Computed values

According to PBE+U, hexagonal CsRb$_{2}$Co$_{2}$F$_{9}$ (P6$_{3}$/mmc) has a total magnetic moment per atom of 0.57 μB per atom.
According to PBE+U, orthorhombic SrCrGe$_{2}$O$_{7}$ (Cmcm) has a total magnetic moment per atom of 0.18 μB per atom.
At the PBE+U level, orthorhombic La$_{4}$CuCoO$_{8}$ (Cmmm) shows a total magnetic moment per atom of 0.23 μB per atom.
According to GGA-PBE, tetragonal K$_{2}$OsCl$_{5}$Br (I4mm) has a total magnetic moment per atom of 0.22 μB per atom.
At the PBE+U level, orthorhombic CdCoGaO$_{4}$ (Pnma) shows a total magnetic moment per atom of 0.00 μB per atom.
At the r²SCAN level, monoclinic Na$_{2}$CoO$_{2}$ (C2/c) shows a total magnetic moment per atom of 0.20 μB per atom.
According to GGA-PBE, Fe2PtNi (Cmmm) (-3% biaxial strain in the (010) plane) has a total magnetic moment per atom of 1.56 μB per atom.
At the GGA-PBEsol level, CuWN2 (P63/mmc) (remark: doubtful) shows a total magnetic moment per atom of 0.15 μB per atom.